Simulation summary

Within OFR2, ScRhPt₂ (P4/mmm) is found to have a formation energy of -0.93 eV per atom. RbNa2Bi (Fm-3m) was studied in r2SCAN, where its formation energy equals -0.50 eV per atom. In₃Ga₃S₃Te₂Se (P31m) was studied in HSE06+D3(BJ), where its formation energy equals -0.51 eV per atom. AgInRuH6 (P312) was studied in LDA, where its formation energy equals -0.05 eV per atom. ZrAgCu (I4mm) was studied in BEEF-vdW, where its formation energy equals -0.03 eV per atom. SiBiSe3 (P-31m) was studied in vdW-DF3-opt2 (remark: doubtful: it includes the strain energy of another functional's geometry), where its formation energy equals -0.39 eV per atom. Within r²SCAN+SOC, Si3P4 (P63/m) is found to have a formation energy of 0.05 eV per atom. Within TPSS, MoTa₂W₃ (Amm2) (remark: doubtful: it includes the strain energy of another functional's geometry) is found to have a formation energy of -0.12 eV per atom. Within AM05, LaNiAl (C2/m) (remark: doubtful: it includes the strain energy of another functional's geometry) is found to have a formation energy of -0.50 eV per atom. Within BLYP, InGa₃P₄ (Amm2) (remark: doubtful: it includes the strain energy of another functional's geometry) is found to have a formation energy of -0.36 eV per atom. Within PBEsol, MgLaCo₂P₂ (P-3m1) is found to have a formation energy of -0.84 eV per atom. ZrNiCu (I4mm) was studied in RPA@r²SCAN, where its formation energy equals -0.30 eV per atom. V₃Mo₂Rh (P4/mmm) was studied in SG4 (remark: doubtful: it includes the strain energy of another functional's geometry), where its formation energy equals -0.19 eV per atom. Within r2SCAN, Ni₂AgAl₃ (Cmmm) is found to have a formation energy of -0.40 eV per atom. Within LDA, CsGaTe₂ (C2) (remark: doubtful: it includes the strain energy of another functional's geometry) is found to have a formation energy of -0.66 eV per atom. K4GaBr5 (I4) was studied in HSE06, where its formation energy equals -1.66 eV per atom. Within r²SCAN+SOC, C54 TiGe₂ is found to have a formation energy of -0.40 eV per atom. TiZn2Al (P4/mmm) was studied in HSE06, where its formation energy equals -0.33 eV per atom. NaLi₂AsBr₆ (R-3) was studied in r2SCAN, where its formation energy equals -1.33 eV per atom. Within PBEsol, WCo₂ (Immm) is found to have a formation energy of 0.02 eV per atom. Within r²SCAN+SOC, Ta₃NbAu₆ (Amm2) (remark: doubtful: it includes the strain energy of another functional's geometry) is found to have a formation energy of -0.12 eV per atom. Cu3Ir (I4/mmm) was studied in HSE06, where its formation energy equals 0.18 eV per atom. Within r2SCAN, BaCaAg₂Te₂F₂ (P4mm) is found to have a formation energy of -2.11 eV per atom. Within vdW-DF3-opt1, CsBeAs (P-6m2) is found to have a formation energy of -0.42 eV per atom. Within r2SCAN, MgSn₂ (R-3m) is found to have a formation energy of -0.04 eV per atom. Within PBEsol, ZnPtH₆ (R-3) is found to have a formation energy of 0.06 eV per atom. HfNbNi (Ima2) was studied in LDA (remark: doubtful: it includes the strain energy of another functional's geometry), where its formation energy equals -0.27 eV per atom. BaFe2O6 (P-31m) was studied in HSE06 (remark: not the ground state), where its formation energy equals -1.44 eV per atom. Ca2AsH (P-3m1) was studied in RPA@r²SCAN, where its formation energy equals -0.66 eV per atom. Within PET-OMAD-S (machine-learned potential), Y₂IrSi₂ (P4/mbm) is found to have a formation energy of -1.02 eV per atom. HfCr₅Ga₂ (P-4m2) was studied in PBEsol, where its formation energy equals 0.02 eV per atom. GaScIn₂N₄ (Cm) was studied in PET-OMAD-S (machine-learned potential), where its formation energy equals -0.43 eV per atom.